Computed values

| crystal | space group | case | method | remark | result |
|---|---|---|---|---|---|
| monoclinic Ag₉Cu₃Sn₄ | No. 6 | substitutional Sb impurity at the Sn site (site 4 of 4), sublattice concentration 1/8 | HSE06 hybrid DFT | - | near-Fermi-level density of states (DOS, window half-width ≈ 0.4 eV) 0.237 states/eV per atom |
| tetragonal TiNbAl₂ | No. 119 | substitutional Hg impurity at the Al site (site 1 of 2), sublattice concentration 1/18 | r2SCAN+SOC | - | near-Fermi-level density of states (DOS, window half-width ≈ 0.4 eV) 0.604 states/eV per atom |
| rhombohedral MgYSc₄Se₈ | No. 160 | substitutional S impurity at the Se site (next to 1 Mg and 3 Sc), sublattice concentration 1/16 | DFT-LDA | - | near-Fermi-level density of states (DOS, window half-width ≈ 0.4 eV) 0.509 states/eV per atom |
| CrB-type scandium monosilicide | - | - | MS-PBEl | - | near-Fermi-level density of states (DOS, window half-width ≈ 0.4 eV) 0.490 states/eV per atom |
| orthorhombic Mg₄Co₃RhSi₂ | No. 38 | - | vdW-DF-cx | - | near-Fermi-level density of states (DOS, window half-width ≈ 0.4 eV) 0.558 states/eV per atom |
| L12 trinickel silicide | - | substitutional Pb impurity at the Si site, sublattice concentration 1/8 | SG4 | - | near-Fermi-level density of states (DOS, window half-width ≈ 0.4 eV) 0.674 states/eV per atom |
| rhombohedral RhCo₂NiAl₄ | No. 166 | substitutional Pb impurity at the Al site (8-fold site), x_Pb = 25% | DFT (PBEsol) | - | near-Fermi-level density of states (DOS, window half-width ≈ 0.4 eV) 0.612 states/eV per atom; net spin magnetization integrated over the cell 0.000 Bohr magnetons; largest local magnetic moment (spin contribution) 0.000 Bohr magnetons; near-E_F spin polarization -11.35 % |
| L12 MnPt₃ | No. 221 | substitutional Pd impurity at the Pt site, sublattice concentration 1/24 | HSE06 hybrid DFT | - | near-Fermi-level density of states (DOS, window half-width ≈ 0.4 eV) 0.494 states/eV per atom; near-E_F spin polarization 5.26 %; net spin magnetization integrated over the cell 41.26 Bohr magnetons; largest local magnetic moment (spin contribution) 4.351 Bohr magnetons |
| C14 TiCr₂ | - | substitutional Pt impurity at the Cr site (6-fold site), sublattice concentration 1/24 | r2SCAN meta-GGA | - | near-Fermi-level density of states (DOS, window half-width ≈ 0.4 eV) 0.722 states/eV per atom |
| tetragonal Hf₁₂Al₃Sn | No. 123 | neutral Hf monovacancy (site 1 of 5), calculated in a cell of 32 atoms | r2SCAN+SOC | - | near-Fermi-level density of states (DOS, window half-width ≈ 0.4 eV) 0.810 states/eV per atom |
| cubic RhCoZnSn | No. 216 | substitutional Mn impurity at the Co site, x_Mn = 25% | r2SCAN meta-GGA | - | near-Fermi-level density of states (DOS, window half-width ≈ 0.4 eV) 0.413 states/eV per atom; near-E_F spin polarization 2.75 %; largest local magnetic moment (spin contribution) 3.499 Bohr magnetons |
| rhombohedral SrCa₃Rh | No. 166 | - | rev-vdW-DF2 | - | near-Fermi-level density of states (DOS, window half-width ≈ 0.4 eV) 0.727 states/eV per atom |
| orthorhombic CuTiZrS₄ | No. 74 | - | r2SCAN meta-GGA | - | near-Fermi-level density of states (DOS, window half-width ≈ 0.4 eV) 0.463 states/eV per atom |
| rhombohedral AuBi₂Sb | No. 166 | - | r2SCAN+SOC | - | near-Fermi-level density of states (DOS, window half-width ≈ 0.4 eV) 0.471 states/eV per atom |
| trigonal niobium subcarbide (Nb₂C) | No. 164 | substitutional Sr impurity at the Nb site, sublattice concentration 1/18 | r2SCAN+D3(BJ)-ATM | - | near-Fermi-level density of states (DOS, window half-width ≈ 0.4 eV) 0.496 states/eV per atom |
| Zr4NiGa | I422 | neutral Ga-on-Ni antisite, 24-atom cell | r2SCAN+rVV10 | - | near-Fermi-level density of states (DOS, window half-width ≈ 0.4 eV) 1.053 states/eV per atom |
| rhombohedral Pt₄Ni₃ | No. 146 | - | DFT (PBEsol) | - | near-Fermi-level density of states (DOS, window half-width ≈ 0.4 eV) 1.485 states/eV per atom; near-E_F spin polarization -36.54 %; largest local magnetic moment (spin contribution) 0.735 Bohr magnetons |
| tetragonal Nb₂CrMn | No. 123 | - | DFT (PBEsol) | - | near-Fermi-level density of states (DOS, window half-width ≈ 0.4 eV) 0.720 states/eV per atom |
| Hf₂ZrTiTe₈ | - | 2D form | DFT (PBEsol) | - | near-Fermi-level density of states (DOS, window half-width ≈ 0.4 eV) 0.366 states/eV per atom |
| tetragonal NbV₄Pt₅ | No. 123 | - | DFT (PBEsol) | - | near-Fermi-level density of states (DOS, window half-width ≈ 0.4 eV) 0.792 states/eV per atom |
| monoclinic Y₃RhPd₂InSn₂ | No. 8 | neutral Pd-on-Y antisite defect (site 1 of 2), calculated in a cell of 27 atoms | HSE06 hybrid DFT | - | near-Fermi-level density of states (DOS, window half-width ≈ 0.4 eV) 0.439 states/eV per atom |
| triclinic W₃VS₇Te | No. 1 | - | HSE06+D3(BJ) | doubtful | near-Fermi-level density of states (DOS, window half-width ≈ 0.4 eV) 0.223 states/eV per atom |
| tetragonal Sc₄MoAl₃ | No. 139 | - | DFT (PBEsol) | doubtful: the average over energy may be far from the value at the Fermi level itself, and can even change the other way | near-Fermi-level density of states (DOS, window half-width ≈ 0.4 eV) 0.687 states/eV per atom |
| Nb8CuNi3Al12 | R-3m | - | r2SCAN meta-GGA | - | near-Fermi-level density of states (DOS, window half-width ≈ 0.4 eV) 0.514 states/eV per atom; mixing energy relative to Nb₂CuAl₃ and Nb₂NiAl₃ in the R3̄m structure 0.477 meV/atom |